Computed values

- β-Ga2O3 (C2/m) with Te on 4.17% of the Ga sites (1.6×10²¹ cm⁻³), periodic array of neutral dopants, site beside 6 O, at the undoped r2SCAN lattice, site symmetry m, no spin-orbit coupling: LAK on r²SCAN geometries (remark: not checked against measurements; another form is close in energy, and other methods may prefer it) calculated mean energy of the second-lowest majority-spin impurity band in the gap (above the valence band edge) 3.25 eV, calculated bottom of the second-lowest majority-spin impurity band in the gap (above the valence band edge) 3.09 eV, calculated top of the second-lowest majority-spin impurity band in the gap (above the valence band edge) 3.34 eV, filling of the second-lowest majority-spin impurity band in the gap 100 %, share on Te of the second-lowest majority-spin impurity band in the gap 52 %, share on Te's neighbors of the second-lowest majority-spin impurity band in the gap 32 %